{"formula": "Mo2VSe5Te", "sg": "Cm, monoclinic", "case": "2D sheet, layer number N = 1", "xc": "DFT-LDA", "DOS near EF (about ±0.2 eV) [states/eV per atom]": 0.322, "spin polarisation near the Fermi level [%]": -1.54, "maximum spin magnetic moment on a single atom [μ_B]": 0.806}
{"formula": "Y2HfIr3", "sg": "P4/mmm, tetragonal", "case": "Pt dopant on an Ir site (PtIr) (12-fold site), 1 out of 27", "xc": "OFR2", "remark": "doubtful", "DOS near EF (about ±0.4 eV) [states/eV per atom]": 0.451}
{"formula": "BaInSb", "sg": "Pnma, orthorhombic", "xc": "mBEEF", "remark": "doubtful: it includes the strain energy of another functional's geometry", "ΔEf [eV/atom]": -0.9}
{"formula": "Cd4Si3GeP4As4", "sg": "P1", "xc": "hybrid DFT (HSE06)", "calculated energy band gap [eV]": 1.8}